DFT results

When tricarbonyl(trimethylenemethane)ruthenium adsorbed on a full inhibitor layer of ethanol (bound by EtOH + OH* → C2H5O* + H2O; 4.1 per nm²) on non-crystalline TiO₂ with 4.1 surface OH groups per square nanometer (cell footprint 1.46 nm²) is calculated with r2SCAN+rVV10 (remark: one patch of a glass that a learned potential made), the shortest distance from the molecule's H to the surface's Ti is 2.96 Å, the elevation of the precursor's Ru above the highest non-hydrogen atom of the undisturbed layer is 1.2 Å and the net Bader charge on the adsorbed molecule is -0.01 e. We ran r2SCAN+rVV10 on H2 adsorbed on a full inhibitor layer of 3-hexyne (bound by hexyne → C6H9* + ½ H2; 2.8 per nm²) on pristine (100) surface of TiN (cell footprint 1.78 nm²) and found that its shortest distance from the molecule's H to the surface's Ti is 2.21 Å and its net Bader charge on the adsorbed molecule is -0.02 e.